Simulation summary

compound & case & method & remark & log10(k/s⁻¹) from the adsorbed state at 250 °C \\
\hline
methylated amorphous SiO2 with 2.8 Si-CH3/nm² and 1.4 OH/nm² (model of SiOCH) & reaction O-H* + Hf(MeCp)2Me(OMe) → O-Hf(MeCp)2(OMe)* + CH4 (Hf(MeCp)2Me(OMe) = methoxo(methyl)bis(methylcyclopentadienyl)hafnium), 1.45 nm² supercell, gas pressure 10 Pa & transition-state theory on rev-vdW-DF2//r2SCAN+rVV10 & this method missed its lab check on sticking probabilities; one patch of a glass that a learned potential made; the slab may have a lower form; with estimated vibrations & 6.2 \\